{"formula": "Cu_3 cluster on the bare buckled-dimer Ge(100) surface in its p(2×2) cell", "case": "putative global minimum, unreacted with the surface", "xc": "PBEsol", "remark": "the same calculation in r2SCAN+rVV10 missed its lab check; an atom lies within the surface; may include a change of the surface itself", "average adatom–adatom binding energy per atom of the cluster, isolated-adatom reference (positive = attractive) [eV]": 0.19, "single-atom removal energy, referenced to an isolated adatom on the surface [eV]": -0.05}